First-principles data

triclinic Ta₃W₂Mo₂ (100) surface (P1̄), 8.1 Å thick film; TM; DOS within ~0.2 eV of EF: 0.811 states/eV per atom
tetragonal SrRhGa (P4/nmm); r²SCAN+SOC; DOS within ~0.2 eV of EF: 0.241 states/eV per atom
MnFe₂Ge, (110) slab, roughly 8 Å in thickness, outermost Fe sites occupied by Ru; DFT (r2SCAN); DOS within ~0.2 eV of EF: 0.813 states/eV per atom; largest on-site spin moment: 3.266 μ_B
tetragonal NbPd₈ (100) surface (I4/mmm), 16.5 Å thick film; hybrid DFT (HSE06); DOS within ~0.2 eV of EF: 0.465 states/eV per atom
tetragonal Hf₃TaFe₄ (110) surface (P4/mmm), 10.9 Å thick film; DFT-PBEsol; DOS within ~0.2 eV of EF: 0.798 states/eV per atom; electron spin polarization in an energy window around EF: -3.49 %; largest on-site spin moment: 0.141 μ_B
tetragonal ordered NbW₀.₂Mo₀.₈ (P4/mmm); r²SCAN+SOC (remark: doubtful); DOS within ~0.2 eV of EF: 0.634 states/eV per atom
monoclinic FeTi₂Si₂ (010) surface (C2/m), 3.7 Å thick film; DFT (LDA); DOS within ~0.2 eV of EF: 0.981 states/eV per atom
tetragonal Sr₂MgIn₂ (100) surface (P4/mbm), 15.8 Å thick film; DFT (r2SCAN); DOS within ~0.2 eV of EF: 0.735 states/eV per atom
rhombohedral Y₄Ag₂ZnAl (101̄0) surface (R3̄m), 5.8 Å thick film; BEEF-vdW; DOS within ~0.2 eV of EF: 0.974 states/eV per atom
orthorhombic PtSbSe (010) surface (Pmn2₁), 10.3 Å thick film; r²SCAN+D3(BJ); DOS within ~0.2 eV of EF: 0.678 states/eV per atom
Ni2CuAl5 (R3m), (11-20) surface, 4.2 Å film; HSE03; DOS within ~0.2 eV of EF: 0.511 states/eV per atom
tetragonal Zr₄NO (110) surface (I4₁md), 10.7 Å thick film; vdW-DF3-opt2; DOS within ~0.2 eV of EF: 1.013 states/eV per atom
tetragonal Nb₄VRu (110) surface (P4/mmm), 11.2 Å thick film; DFT (r2SCAN) (remark: doubtful); DOS within ~0.2 eV of EF: 0.954 states/eV per atom
cubic ScIrCoGa (F4̄3m); hybrid DFT (HSE06); DOS within ~0.2 eV of EF: 0.091 states/eV per atom
ZrCuGa (P-6m2); hybrid DFT (HSE06); DOS within ~0.2 eV of EF: 0.205 states/eV per atom
W2B3 (Imm2), (010) surface, 12.3 Å film; r²SCAN+SOC; DOS within ~0.2 eV of EF: 0.348 states/eV per atom
tetragonal MoRu₃Al₂ (110) surface (P4/mmm), 8.4 Å thick film; HSEsol; DOS within ~0.2 eV of EF: 0.375 states/eV per atom
rhombohedral Bi₃Te₄ (R3̄m); v2-sregTM (remark: doubtful); DOS within ~0.2 eV of EF: 0.472 states/eV per atom
Ag₈Ge, (100) slab, roughly 9 Å in thickness, outermost Ag sites occupied by Zn; hybrid DFT (HSE06); DOS within ~0.2 eV of EF: 0.217 states/eV per atom
BaGa2Ge2 (I4/mmm), (100) surface, 8.9 Å film; DFT (r2SCAN); DOS within ~0.2 eV of EF: 0.366 states/eV per atom
tetragonal Ti₃Zn₂Ga (110) surface (P4/mmm), 7.9 Å thick film; DFT-PBEsol; DOS within ~0.2 eV of EF: 1.210 states/eV per atom
hexagonal Ti₄RuAlN₂ (112̄0) surface (P6̄m2), 4.4 Å thick film; hybrid DFT (HSE06); DOS within ~0.2 eV of EF: 0.488 states/eV per atom
TaIr2Ga, (100) film, about 8 Å thick ({110} on the underlying tetragonal axes), with In for the outermost Ga; DFT (r2SCAN) (remark: doubtful); DOS within ~0.2 eV of EF: 0.569 states/eV per atom
Hf2Ni2Zn3 (C2/m), (100) surface, 12.3 Å film; DFT (r2SCAN); DOS within ~0.2 eV of EF: 0.588 states/eV per atom
trigonal CoPd₄Ni₃ (112̄0) surface (P3m1), 3.9 Å thick film; hybrid DFT (HSE06); DOS within ~0.2 eV of EF: 0.174 states/eV per atom; electron spin polarization in an energy window around EF: -5.35 %; largest on-site spin moment: 2.313 μ_B
HfZrSeTe3 (Cm); DFT (r2SCAN); DOS within ~0.2 eV of EF: 0.125 states/eV per atom
tetragonal Ta₅Ru (110) surface (P4/mmm), 9.1 Å thick film; MS-PBEl; DOS within ~0.2 eV of EF: 1.068 states/eV per atom
tetragonal Pt₈Ge (I4/mmm); DFT-PBEsol; DOS within ~0.2 eV of EF: 1.016 states/eV per atom
orthorhombic TiNi₂Cu (100) surface (Pmmn), 4.2 Å thick film; DFT (r2SCAN); DOS within ~0.2 eV of EF: 0.657 states/eV per atom
Y2PtTe (R-3m), (11-20) surface, 8.2 Å film; r²SCAN+D3(BJ); DOS within ~0.2 eV of EF: 0.483 states/eV per atom
SrPdZnSn₂, (100) slab, film thickness ~9 Å, plane indexed on the ordered lattice, Ni replacing the outermost Pd atoms; DFT (LDA); DOS within ~0.2 eV of EF: 0.541 states/eV per atom
tetragonal SrMnIrP₂ (I4̄m2); BLYP; DOS within ~0.2 eV of EF: 0.524 states/eV per atom